Simulation summary

compound; symmetry; case; functional; remark; result
amorphous indium gallium zinc oxide with an atomic ratio of In:Ga:Zn = 2:3:1; -; "O atom (bonded to 2 In and 1 Zn; 2.76 Å from the defect) at interstitial H (charge +1; as a hydroxyl; nearest metals Zn at 2.5 Å, Ga at 2.6 Å, In at 2.6 Å, In at 2.7 Å and In at 2.7 Å)"; LAK on r2SCAN geometries; "such values missed their lab check; a learned potential made the glass"; oxygen-17 quadrupolar coupling C_Q 4.96 MHz
the reaction Hf(N(CH3)2)3N* + H* → Hf(N(CH3)2)2N* + HN(CH3)2* on Hf/N-terminated HfN(100); -; -; harmonic transition-state theory on RPBE//rev-vdW-DF2; a much lower path may exist; "log10 of the forward rate constant in site⁻¹ s⁻¹ at 200 °C and unit coverages -11.8; log10 of the forward rate constant in site⁻¹ s⁻¹ at 300 °C and unit coverages -7.5; log10 of the forward rate constant in site⁻¹ s⁻¹ at 400 °C and unit coverages -4.5; base-10 logarithm of the per-site reverse rate constant in s⁻¹ at 300 °C and unit coverages 3.7"
the sublimation Al2(C11H21N3Si2)2(Me)2(s) → Al2(C11H21N3Si2)2(Me)2(g) (C11H21N3Si2 has SMILES C[Si](C)(C)N=c1cccc([N-][Si](C)(C)C)[n-]1); -; molecular crystal, space group P21/c, 4 formula units per primitive cell; PBE0-D4//rev-vdW-DF2; the same calculation in rev-vdW-DF2 missed its lab check on differences between like compounds; "vibrationless sublimation energy Δ_subE at 0 K 140.7 kJ/mol; sublimation enthalpy at 298 K from the static energy with a −2RT correction 135.7 kJ/mol; DFT-D4 dispersion term in the electronic sublimation energy 173.2 kJ/mol"
interstitial H near the interface of orthorhombic HfO2(100) on amorphous SiO2; -; 4.0 Å into the orthorhombic HfO2 from interface 2, bonded to 1 O at charge +1, bonded to 3 Hf at charge -2; hybrid DFT (HSE06); "one site in one model; the H stays a proton, with its electrons on the stack's own atoms; this method missed its lab check"; a_iso (177Hf, atom with the most spin, q = 0) 35.5 MHz
a free-standing (101) film of 6 cation layers cut from tetragonal (P42/nmc) ZrO2; -; indexed on a 3.6 × 3.6 × 5.2 Å cell, bare, doped with 2 Sm for Zr and 1 O vacancy per 45 Å² cell, dopants in the outermost cation layer; r2SCAN+rVV10; not checked against measurements; "mean doping-induced bond-vector change in cation layer 1 from the dopant-side face 0.50 Å; mean doping-induced bond-vector change in cation layer 2 from the dopant-side face 0.28 Å; mean doping-induced bond-vector change in cation layer 3 from the dopant-side face 0.10 Å; mean doping-induced bond-vector change in cation layer 4 from the dopant-side face 0.02 Å; mean doping-induced bond-vector change in cation layer 5 from the dopant-side face 0.02 Å; mean doping-induced bond-vector change in cation layer 6 from the dopant-side face 0.06 Å"
zinc blende AlN with Ga on 4.17% of the cation sites and Y on 4.17% of the cation sites; -; stress-free, one quasi-random Al44Ga2Y2N48 cell; HSE06 on r2SCAN+rVV10 geometries; not checked against measurements; energy referenced to the wurtzite polymorph 55.9 meV per formula unit
Σ7 (321) symmetric tilt boundary about [1̄11] in CsCl-type NiAl with manganese in place of aluminum; -; 1.09 solute atoms/nm²; DFT (r2SCAN); not checked against measurements; segregation energy relative to the equivalent site in bulk NiAl (negative if bound), most stable site -0.22 eV
clean (100) surface of germanium with p(2×2) ordering of buckled dimers; -; "O atom (bonded to C; one of 2 alike) of intact adsorbed CoCp(CO)2, 0.78 nm⁻² coverage"; HSE06 ΔSCF on r2SCAN+rVV10 geometries; "its lab check passed, but had no case like this; less sure, as electrons probably drifted into a level that the hole pulls down"; binding energy E_b of the oxygen 1s level with respect to the vacuum level of the surface without adsorbates (calibrated to one measured line) 538.84 eV
anatase (titanium dioxide); -; N_O center, total magnetic moment 0 μB for q = +1 and 1 μB for q = 0, metastable configuration at q = +1; hybrid DFT (HSE06); "one charge is never the lowest (negative U); a lower electronic state was found"; "offset ΔQ of the potential energy curve minima for charge states +1 and 0 1.75 amu^½ Å; largest shift in atomic position between the relaxed +1 and 0 charge states 0.17 Å"
amorphous HfO2 with 6.7 OH per nm²; -; "Hf atom (in C7H12HfNO; bonded to N, O and 5 C, and to 2 O of the surface) of the adsorbed product of the step O-Hf(C5H5)(NMe2)2* + H2O → O-Hf(C5H5)(NMe2)(OH)* + HNMe2 (earlier: HfCp(NMe2)3 binds at O-H and loses NMe2 as HNMe2), coverage 0.84 per nm²"; r2SCAN+rVV10; "one small patch, and a learned potential made the glass; the product may have lower forms"; "hafnium–nitrogen bond length 2.08 Å; hafnium–oxygen bond length 2.09 Å; shortest Hf–C bond 2.52 Å; longest Hf–C bond length 2.56 Å; shortest Hf–O_surf bond distance 1.93 Å; longest adsorbate–surface Hf–O bond 2.37 Å"
ordered Hf₀.₅Zr₀.₅O₂; No. 7; C_O-C_O, polar orthorhombic phase, Hf and Zr in alternate (001) planes, charge +4, at a 4-fold site of O, C1 symmetry, local vibrational mode: the 2nd highest of 4; DFT (r2SCAN); "its lab check passed, but had no case like this; the structure may be metastable in r2SCAN"; harmonic vibrational frequency shift on substituting ¹³C for both ¹²C atoms of the defect -32.1 cm^-1
outward migration of nitrogen at the Ir(211) stepped surface; -; N coverage 9.6 nm⁻² (7 per cell), least strongly bound atom, lowest-energy site at depth 2.15–4.3 Å → lowest-energy subsurface site at depth ≤ 2.15 Å, others stay on the surface; BEEF-vdW on rescaled rev-vdW-DF2 geometries; not checked against measurements; overall ΔE‡ (no ZPE correction) 1.34 eV
clean β-Si₃N₄(0001) surface; -; "C atom (in C6H18N3Si; bonded to 3 H and N; C-N 1.50 Å; one of 4 alike) of reacted SiH(NMe2)3 (split into C6H18N3Si (on N and Si) and H (on N)), 0.67 nm⁻² coverage"; PBEsol ΔSCF on r2SCAN+rVV10 geometries; "not checked against measurements; the surface is metastable, as it has a lower form; other products may be lower"; ΔE_B(C 1s) relative to gas-phase 3DMAS (C bound to 3 H and N) 0.08 eV
SiF₃N(CH₃)₂* dissociation to SiF₂N(CH₃)₂* + F* on the CoSi₂(110) surface exposing both Co and Si; -; -; RPBE//rev-vdW-DF2; not checked against measurements; energy of reaction with all species adsorbed separately -0.32 eV
bilayer of H-WSTe (S-W-Te from the bottom) in AbA BaB stacking; -; bottom-up stacking notation, uppercase anions; rev-vdW-DF2 with spin-orbit coupling; "not checked against measurements; rough, as the gap is nearly or fully closed"; "highest valence-band energy minus the top-side vacuum energy, at 0.03 of the way from the Γ point to the K point -3.327 eV; VBM weight on layer 1 from the bottom 96 %; VBM weight on layer 2 from the bottom 4 %; CBM at 0.56 of Γ→K vs. vacuum (top surface) -3.341 eV; proportion of the conduction-band-edge state localised in layer 1 from the bottom 5 %; proportion of the conduction-band-edge state localised in layer 2 from the bottom 95 %"
α-cristobalite SiO₂(101) with a single-silanol surface concentration of 4.9 × 10¹⁴ cm⁻²; -; reaction O-H* + SiH3Cl → O-SiH3* + HCl (first ligand exchange), periodic cell with a 1.63 nm² cross section; r2SCAN+rVV10; -; "energy of the slab's highest occupied state with respect to vacuum after reaction and desorption of any gaseous byproduct -7.96 eV; energy of the slab's lowest unoccupied state relative to the vacuum level after reaction and removal of any gas-phase product -1.48 eV; change in outward dipole moment per cell from the pre-reaction to the post-reaction surface (any gaseous product removed) 0.18 e Å"
cleavage of the Si–Br bond in the Si(SiH₃)₃–Br cluster model of halogen-etched silicon by HF₂⁻ in aqueous solution; -; 1 explicit waters beyond the reactants, c(etchant) = 1 mol/L, associative; PBE0-D3(BJ)/SMD//B3LYP-D4; "this method missed its lab check; no saddle was found, so a constrained structure stands in for it; with so few waters the separated reactants lie too high, so the etchant seems too reactive"; free energy of the second transition state (Si–Br bond breaking) relative to the isolated reactants at 25 °C 0.8 kJ/mol
gaseous CoF(iPr-amd); -; name: (N,N'-diisopropylacetamidinato)fluorocobalt; B2GP-PLYP-D3(BJ)//ωB97X-D3(BJ); "not checked against measurements; spin-contaminated"; adiabatic EA 0.51 eV
SrTiO₃ in non-crystalline form; -; reaction Ti-O + HCl → Ti-Cl + H-O of one molecule with one Ti-O bond, at a representative 2.12 Å Ti–O bond, attacked Ti coordinated by 5 O, leaving O by 2 Ti and 2 Sr at 97°, 100° and 134° to the bond; r2SCAN+rVV10; "this method missed its lab check on reaction energies; a learned potential made the glass; other bonds change too; the search is unsure in glasses with a metal; the molecule falls apart with no barrier"; reaction energy ΔE referenced to the isolated molecule and the bare glass, negative if favorable -0.25 eV
otherwise H-terminated AlN(0001); -; "reaction GaCl3(g) + NH2* → NH(GaCl2)* + HCl(g) (exchange with a surface group; the two bonds swap partners) at a surface Al atom, three-quarters of the surface atoms H-terminated, an adjacent Al among them, A = 1.00 nm² per cell"; r2SCAN+rVV10; the surface rearranged as it relaxed; length of the newly formed Ga-N bond in the product 1.82 Å
amorphous indium gallium zinc oxide with an atomic ratio of In:Ga:Zn = 3:1:1; -; "O atom (bonded to 3 In and 1 Zn; 3.24 Å from the defect) at interstitial H (charge -1; as a hydroxyl; nearest metals Zn at 2.5 Å, Ga at 2.7 Å, In at 2.7 Å, Zn at 2.7 Å and In at 2.9 Å)"; DFT (r2SCAN); "not checked against measurements; a learned potential made the glass; it may ionize in a larger cell; metals trap two of the electrons, and in HSE06 such forms are almost never as stable as charge +1; without the cell's charged background, about 0.2 eV higher per unit of positive charge; with the core hole its sign may differ"; "O 1s binding energy shift in the initial-state approximation, relative to the O mean in the pristine film -0.35 eV; initial-state O 1s core-level binding energy shift relative to the same atom in the defect-free structure -0.24 eV"
corundum (aluminum oxide); -; Zr_Al-Zr_Al, charge -1, spin 1/2, about Ci symmetry, nucleus: Al with 6 O at 1.85 to 2.00 Å, 3.55 Å from the atom with the most spin, mean of 2 alike; DD-PBE0 on HSE06 geometries; -; "²⁷Al quadrupolar coupling constant -4.49 MHz; atomic spin population (Voronoi partitioning) 0.001 electrons"
thermal ALD of Ni on Ni(111) from Ni(Me-amd)2, then O2; -; doses: 10 Pa for 2 s then 100 Pa for 10 s, with 5 s purges, Me-amd: N,N'-dimethylacetamidinate; a mean-field microkinetic model on r2SCAN+rVV10//rev-vdW-DF2 (worse than guessing on published processes); "this model missed its lab check; the growth of metal is probably false, as such processes give oxides; the model has no sink for the precursor's carbon, so any that stays limits growth; saturation is unsure, as dense layers rebuild the surface; no growth of Ni, with solid NiO favoured; that may be false, as this functional puts deposition too far uphill"; net growth per cycle (GPC) of Ni at 100 °C 0.00 atoms/nm²
O vacancy with 2 added H atoms near the amorphous SiO₂/amorphous InGaZnO₄ interface; -; depth in a-InGaZnO₄ = 6.3 Å, relative to interface 2; HISS; "one site in one model; an unsure charge correction; a lower structure may be missing; the passivant doesn't stay bonded at the defect; includes a wider rearrangement of the stack; its depth differs with its charge; not checked against measurements"; passivation reaction energy referenced to H₂ molecules, with the Fermi level at mid-gap of amorphous InGaZnO₄ (negative = exothermic) -3.72 eV
germanium telluride (GeTe); No. 160; polar rhombohedral structure, in uniaxial strain normal to (0001), lateral lattice held; HSE06 on r2SCAN geometries; "not checked against measurements; a rough estimate, from a coarse k-mesh; the functionals may not fail in the same way"; estimated ideal uniaxial strength with fixed lateral dimensions (stress at the r2SCAN peak strain) 2.05 GPa
4H-silicon carbide; -; F_C-C_Si, 4H polytype, charge +2, Cs symmetry, local vibrational mode: the highest of 3, mostly of atoms other than the defect's C and F, in a phonon gap; DFT (r2SCAN); its lab check passed, but had no case like this; "change in harmonic wavenumber when the defect's carbon-12 atom is replaced by carbon-13 -2.0 cm^-1; Δω_harm (¹²C→¹³C, one C at 1.57 Å from defect C) -7.5 cm^-1"
wurtzite beryllium oxide; No. 186; Pt_Be center; DD-RSH-CAM; "spin-orbit coupling matters here, and is left out; less sure for a partly filled d or f shell; the host's gap may be too wide"; "double acceptor level (2-/-) above E_v 7.51 eV; double acceptor level (2-/-) below E_c 4.15 eV; transition level (4-/2-) above E_v 9.73 eV; transition level (4-/2-) below E_c 1.94 eV"
aqueous conversion of [Bi(C4H3O6)(H2O)3] (roughly octahedral, singlet, ligand bound by 1 alcohol O and 2 carboxyl O, protonated at alcohol O) to [Bi(C4H3O6)(H2O)4] (capped trigonal prismatic, singlet, ligand bound by 1 alcohol O and 2 carboxyl O, protonated at alcohol O); -; "balanced by liquid water; ligand, in any protonation state: L-tartrate"; r2SCAN-D4/SMD//B3LYP-D4 with no outer waters; not checked against measurements; standard Gibbs free energy change at 25 °C 3.2 kJ/mol
zinc-blende SiGe; F-43m; interstitial F next to interstitial O, an ordered alloy, charge +1, Cs symmetry, local vibrational mode: the 4th highest of 5, in a phonon gap; DFT (r2SCAN); its lab check passed, but had no case like this; "harmonic vibrational wavenumber 302 cm^-1; harmonic frequency ω with the defect oxygen atom labeled as ¹⁸O instead of ¹⁶O 302 cm^-1; harmonic wavenumber for ²⁸Si → ³⁰Si substitution at a site 1.61 Å from the O atom of the defect 298 cm^-1"
amorphous InGaZnO4 of low density (5.24 g/cm³); -; "In atom (bonded to 5 O; 2.65 Å from the defect) at interstitial H (charge +1; as a hydroxyl; nearest metals Zn at 2.5 Å, In at 2.7 Å, Zn at 3.0 Å, Zn at 3.1 Å and Ga at 3.4 Å)"; DFT (r2SCAN); "not checked against measurements; a learned potential made the glass; includes a lasting rearrangement of the glass; without the cell's charged background, about 0.2 eV higher per unit of positive charge; with the core hole its sign may differ"; "In 1s binding energy shift in the initial-state approximation, relative to the In mean in the pristine film -0.07 eV; initial-state In 1s core-level binding energy shift relative to the same atom in the defect-free structure 0.10 eV"
ligand redistribution RuF₅(g) + SiH₂I₂(g) → RuF₄I(g) + SiH₂FI(g); -; -; r2SCAN-D4//ωB97X-D3(BJ); "not checked against measurements; DFT didn't confirm the whole path"; enthalpy of TS 3 of 3 at 298 K relative to the separated reactants, quartet surface -4.1 kJ/mol
hafnium diboride (HfB₂); No. 191; Cr diffusion by exchange with a vacancy, substitutional on the Hf site, paired with V_Hf; PBEsol on r2SCAN geometries; "not checked against measurements; may not be converged with the cell's size"; E_b(solute–vacancy), with E_b > 0 for attraction 0.33 eV